First-principles data

| Formula | Case | Theory | Remark | E$_{form}$, charge state 0 [eV] |
|---|---|---|---|---|
| oxygen vacancy in 2:1:3 amorphous In-Ga-Zn oxide (In:Ga:Zn cation ratio) | mean over 3 sites with 1 In + 1 Ga + 2 Zn around the O site, Fermi level at the conduction band minimum, against ½O2 | HSE06 | a learned potential made the glass; not checked against measurements; some of its traps are shallow in r2SCAN, and may ionise in a larger cell | 3.41 |